Calculated properties

We ran DD-PBE0 on HSE06 geometries on N on O's site next to a vacancy of Mg in MgO (space group Fm-3m) (charge +1, spin 1, about Cs symmetry, nucleus: Mg with 6 O at 2.03 to 2.26 Å, 2.81 Å from the atom with the most spin, mean of 2 alike) and found that its magnesium-25 quadrupole coupling constant eQV_zz/h is 6.60 MHz and its net unpaired spin inside the atomic Voronoi polyhedron is 0.005 electrons.